First-principles data

Ni-substituting Mn at the [001] symmetric tilt Σ5 (310) grain boundary in CsCl-type NiAl, replacing nickel 2.0 Å from the grain-boundary plane, one solute atom for every 0.78 nm²
functional: r2SCAN
remark: not checked against measurements
E_seg relative to a substitutional site in bulk NiAl (negative if bound): -0.20 eV